Task: estimate the PET-OMAD-S (machine-learned potential) result for ordered TiIn0.5Ga0.5 (P4/mmm, tetragonal).
Answer: volume 17 Å³ per atom

Task: estimate the rVV10 result for SnF4 (C2/c) (at 1 GPa).
Answer: calculated smallest direct gap 2.780 eV

Task: estimate the DFT (PBEsol) result for CaRb2Se2O8 (R-3m, rhombohedral) (remark: doubtful).
Answer: hole mass (harmonic mean over directions) 4.066 m_e

Q: What does MN15 give for Zn2HgTe3 (Imm2, orthorhombic)?
A: The calculated smallest direct gap is 2.242 eV.

Task: estimate the hybrid DFT (HSE06) result for Be2SrCs2F8 (R-3m, rhombohedral).
Answer: energy of formation -3.4 eV per atom

Task: estimate the DFT (r2SCAN) result for TaLaBa2O6 (R-3, rhombohedral) (uniaxial strain ∥ [1-100]: +1.5%).
Answer: volume 16 Å³ per atom

Q: What does PET-OMAD-S (machine-learned potential) give for Ga4BN2P3 (R3m)?
A: The energy of formation is 0.1 eV per atom.

Task: estimate the DFT (r2SCAN) result for Al2In4Sb3As3 (P-4m2, tetragonal).
Answer: calculated band gap 0.2 eV

Task: estimate the DFT (PBEsol) result for LiCd2AlSe4 (I-4).
Answer: calculated smallest direct gap 1.643 eV

Task: estimate the HSE06+D3(BJ) result for C14H16Cu2N8S4 (P-1, triclinic) (under 1.5 GPa pressure).
Answer: net moment 0.0 μB per atom

Task: estimate the r2SCAN+rVV10 result for NiPdTi2Si4 (Pm, monoclinic).
Answer: energy of formation -0.5 eV per atom

Task: estimate the MS2 result for CaBiSe2F (P4/nmm).
Answer: mean electron mass 0.14 electron masses

Q: What does hybrid DFT (HSE06) give for Zr7Hf2C6 (P1, triclinic)?
A: The density of states within about 0.4 eV of the Fermi level is 0.383 states/eV per atom.

Q: What does DFT (PBEsol) give for ordered Mg0.5Cd0.5Te (Amm2, orthorhombic)?
A: The onset of strong absorption (10 per μm) is 2.469 eV, the reflectance at 589 nm is 27.38 %, the refractive index at 589 nm is 3.184, the extinction coefficient at 589 nm is 0.180, the refractive index at 193 nm is 1.142 and the extinction coefficient at 193 nm is 2.439.

Q: What does DFT (r2SCAN) give for Pt2W2TiTa3 (I4mm, tetragonal)?
A: The density is 16.97 g/cm³, the mean distance to the nearest neighbour is 2.764 Å, the lattice constant a is 4.608 Å, the lattice constant c is 12.43 Å and the mean distance from the W site to its 14 nearest neighbours is 2.951 Å.

Task: estimate the r2SCAN-L result for GaMo4SiC2 (P-6m2, hexagonal).
Answer: volume 13 Å³ per atom